With DFT-HSE06, we obtain for an O vacancy near the interface of SiO2 on a Si0.75Ge0.25(001) layer strained to the Si lattice (0.1 Å into the amorphous SiO2 from interface 1, total charge 0, reaction: Si-Si + HF → Si-F + H-Si) (remark: one path at one site in one model; not checked against measurements) a forward reaction barrier of 1.74 eV, a reverse activation energy of 3.00 eV and a ΔE = E_final − E_initial of -1.27 eV. With DFT-HSE06, we obtain for a regular Si-N bond near the interface of Si2N2O on Si(001) (2.2 Å into the amorphous Si2N2O from interface 1, total charge 0, reaction: Si-N + HF → Si-F + H-N) (remark: one path at one site in one model; the bonds that change differ from those named; may include a change elsewhere in the stack; more than one step, with one saddle converged; not checked against measurements) a forward reaction barrier of 0.57 eV and a reverse activation energy of 2.42 eV. Calculations on a C dangling bond (backed by three Si, a C adatom over a second-layer C) near the interface of SiO2 on the polar faces of 4H-SiC (0.5 Å into the amorphous SiO2 from interface 1, the Si face, (0001), of 4H-SiC against SiO2, total charge 0, reaction: C• + H2 → C-H + H) with DFT-r2SCAN (remark: one path at one site in one model; the released atom ends up bonded, not free; the same calculation in HSE06 missed its lab check) yield a forward reaction barrier of 0.56 eV, a reverse activation energy of 2.71 eV and a ΔE = E_final − E_initial of -2.15 eV. Calculations on regular silicon-oxygen bond near the interface of amorphous SiO2 on amorphous InGaZnO4 (0.1 Å into the amorphous InGaZnO4 from interface 2, total charge 0, reaction: Si-O + H2O → Si-OH + H-O) with DFT-HSE06 (remark: one path at one site in one model; not checked against measurements) yield a forward reaction barrier of 1.51 eV.